| crystal | space group | system | functional | remark | only stable charge [e] |
|---|---|---|---|---|---|
| zinc-blende GeSi | - | substitutional Pb impurity at the Ge site | r²SCAN with HSE06 band edges | - | 0.00 |
| germanium | - | substitutional Sn dopant | r²SCAN with HSE06 band edges | this method missed its lab check | 0.00 |
| wurtzite GaN | P63mc | Gd on Ga's site | DD-RSH-CAM | - | 0.00 |
| gallium(III) phosphide | - | substitutional Sb impurity at the P site | r²SCAN with HSE06 band edges | - | 0.00 |